DFT results

TiW in P21/m, (100) surface, 8.2 Å film by EAM (force field) -> surface energy 2.29 J/m2
PdNiSi2 in P21/m, Ga substituting for Si (8-fold site), 6.25% Ga by PBE -> average DOS within approximately ±0.4 eV of the Fermi level 0.305 states/eV per atom
HfSeS in Cm, no. 8, 2D form, 1 ML by HSE06@PBE -> computed minimum direct band gap 2.581 eV
GeSiO4 in I-4, no. 82 by LDA -> computed largest gap near E_F 4.641 eV, computed gap between the highest occupied and lowest unoccupied levels 4.641 eV
AuAl in Pnma, no. 62 by WC (remark: doubtful: it includes the strain energy of another functional's geometry) -> formation enthalpy -0.41 eV atom⁻¹ [expt.: AuAl (phase not stated): formation enthalpy = -18.5 kcal/mol (298 K)]
alpha-quartz SiO2 by PBEsol -> m_e* 0.50 m_0 [expt.: SiO2 (amorphous): electron mass = 0.5 m_e (film, tunnelling effective mass, thermally grown thin oxide, Fowler-Nordheim tunnelling)]
RbLi4La(11-20) surface in P6/mmm, no. 191, 7.8 Å thick film by PBEsol -> electron work function 2.71 eV
Pt3NiSi4 in P2_1/m, no. 11, Cu-for-Si substitution (next to 1 Ni, 5 Pt and 2 Si), 12.5% Cu substitution by rev-vdW-DF2 -> average DOS within approximately ±0.4 eV of the Fermi level 0.274 states/eV per atom
B2 GaCo(110) surface, 12.2 Å thick film by PBE -> mean NN distance 2.457 angstrom, geometric slab thickness excluding atomic radii 10.59 angstrom, shortest interatomic distance 2.406 angstrom
tungstenite (WS2) in P6_3/mmc, no. 194, Cr-for-W substitution, 12.5% Cr substitution by PBE (remark: doubtful) -> computed largest gap near E_F 0.663 eV, computed gap between the highest occupied and lowest unoccupied levels 0.663 eV [expt.: undoped WS2 (layer-type, P63/mmc): band gap = 1.35 eV]
LuAu2In in Fm-3m, Al substituting for In, 1 in 8 by AM05 (remark: doubtful: it includes the strain energy of another functional's geometry) -> ΔE_sub -0.23 eV
LaAs3O9 in C222_1, no. 20, neutral O vacancy defect (site 1 of 5), 26-atom supercell, referenced to the pure elements by BLYP (remark: doubtful: it includes the strain energy of another functional's geometry) -> formation enthalpy 1.21 eV
ScInAlN3 in P3m1, neutral Al vacancy, 24-atom cell by revPBE (remark: doubtful: the moment doesn't fit the electron count, so bands are partly filled on this k-mesh) -> net μ_spin per cell 1.542 μB, largest local magnetic moment (spin contribution) 0.383 μB
Hg2ZnSeTe2 in I-4m2, (100) surface, 4.5 Å film by PBE -> surface energy 0.11 J/m2
Mg2SnGeO6 in R3, no. 146 by LDA (remark: doubtful: it includes the strain energy of another functional's geometry) -> energy of mixing ΔE_mix (reference states: MgGeO3 and MgSnO3, both in space group R32) -1.271 meV/atom
SnSi2Ge3 in I-4m2, no. 119, neutral Ge antisite on the Si site, 30-atom supercell, referenced to the pure elements by r²SCAN (remark: doubtful: it includes the strain energy of another functional's geometry) -> formation enthalpy -0.07 eV